Simulation summary

Sc₂Pt₃Si₂ (Pbam, no. 55), r2SCAN cell and atomic positions, with b > a > c
functional: DFT (r2SCAN)
Sharvin conductance per unit area through the (001) plane: 0.186 ×10¹⁵ S/m²
Sharvin conductance per unit area through the (100) plane: 0.0848 ×10¹⁵ S/m²
Sharvin conductance per unit area through the (010) plane: 0.145 ×10¹⁵ S/m²
Sharvin conductance per unit area through the (110) plane: 0.114 ×10¹⁵ S/m²
Sharvin conductance per unit area through the (101) plane: 0.166 ×10¹⁵ S/m²
Sharvin conductance per unit area through the (011) plane: 0.184 ×10¹⁵ S/m²

Ir(C₂H₄)(acac)(ads) → Ir(C₂H₄)(ads) + acac(ads) on Ir(211), acac: acetylacetonate
functional: r2SCAN+rVV10//rev-vdW-DF2
remark: this method puts whole depositions too far uphill
ΔEr (each adsorbed species calculated separately): -0.59 eV

Si(100)-(2×1), with one NH2 and one H on each dimer, and every NH2 on the same side of the row, reaction Si-H* + aniline → Si-NHPh* + H2, 1.18 nm² cell
functional: rev-vdW-DF2//r2SCAN+rVV10
remark: not checked against measurements
reaction energy to the adsorbed products, relative to the separated reactants: -0.56 eV
overall reaction energy, separated reactants to separated products: -0.52 eV
byproduct desorption energy, E_des: 0.03 eV

the gas-phase reaction Ru(tmm)(CO)2 + Si(OH)(CH3)(OSiH3)2 → RuH(OSi(CH3)(OSiH3)2)(tmm)(CO)2, second reactant: a molecular model of a silanol beside a methyl; surface modeled: a low-k organosilicate; tmm: trimethylenemethane
functional: ωB97M-V//ωB97X-D3(BJ)
remark: not checked against measurements
enthalpy barrier at 298 K with respect to the free reactants on the triplet potential energy surface: 236.8 kJ mol⁻¹